First-principles data

We ran r²SCANh on tetragonal ordered Mg0.5Zn0.5S (space group I-42d) and found that its computed electronic band gap is 4.0 eV.